First-principles data

Task: estimate the harmonic transition-state theory on r²SCAN+rVV10//rev-vdW-DF2 result for the reaction H2O2* → 2 OH* on Rh(111) precovered with 1.3 hfac per nm² (1.57 nm² cell, hfac: hexafluoroacetylacetonate) (remark: the same calculation in rev-vdW-DF2 missed its lab check on clean surfaces' barriers; an adsorbed state may be short-lived; the saddle is mainly another motion than the bond's breaking; the slab's lower magnetic state isn't used).
Answer: decadic logarithm of the forward rate coefficient in s⁻¹ at 200 °C 12.1, decadic logarithm of the forward rate coefficient in s⁻¹ at 300 °C 12.1 and decadic logarithm of the forward rate coefficient in s⁻¹ at 400 °C 12.1